Simulation summary

When Pb8Bi4I3Br in R-3m is calculated with SOGGA11 (remark: doubtful: it includes the strain energy of another functional's geometry), the formation energy referenced to the R-3m phases of Pb2BiI and Pb2BiBr is -0.698 meV per atom.